First-principles data

At the DD-PBE0 on HSE06 geometries level, Ga on As's site next to Te on As's site in zinc-blende GaAs [F-43m] (charge 0, spin 1/2, about Cs symmetry, nucleus: Te with 4 Ga at 2.67 to 2.77 Å, part of the defect, 3.94 Å from the atom with the most spin) (remark: the isotropic part lacks core polarization) shows an isotropic ¹²⁵Te hyperfine coupling a of -158 MHz and an axial ¹²⁵Te hyperfine coupling b (A∥ = a + 2b) of -57.9 MHz.

At the r²SCAN level, a Zn atom (bonded to 4 O; 3.64 Å from the defect) at an O vacancy (charge 0; the missing O was bonded to 1 Ga and 2 Zn; nearest metals Zn at 1.6 Å, Ga at 1.6 Å, Zn at 2.1 Å, Zn at 3.3 Å and Ga at 3.3 Å) in amorphous In-Ga-Zn-O (In:Ga:Zn = 1:1:2) (remark: such values missed their lab check; a learned potential made the glass; includes a lasting rearrangement of the glass) shows a quadrupole coupling C_Q of ⁶⁷Zn of 46.0 MHz and a field-gradient asymmetry η of 0.67.

At the HSE06 on r²SCAN+rVV10 geometries level, Hf0.5Zr0.5O2 (polar orthorhombic Pca2₁) doped with Zn on 3.12% of the cation sublattice and charge-balanced by vacancies on 1.56% of O sites (ε = -2% (biaxial), (001) film, Zr16Hf15ZnO63 SQS supercell, uniform P reversal along the tetragonal-mediated path) (remark: not checked against measurements) shows a switching barrier of 46.7 meV per formula unit.

At the HISS + transition-state theory with r²SCAN prefactors level, O vacancy in amorphous In–Ga–Zn–O with a cation ratio In:Ga:Zn of 1:3:2 (realization no. 5 of the 168-atom cell) (remark: a learned potential made the glass; not checked against measurements) shows a log10 of the defect's diffusivity in cm²/s (charge +2, at 100 °C) of -24.4, a log10 of the defect's diffusivity in cm²/s (charge +2, at 200 °C) of -19.4, a log10 of the defect's diffusivity in cm²/s (charge +2, at 300 °C) of -16.2 and a log10 of the defect's diffusivity in cm²/s (charge +2, at 400 °C) of -13.9.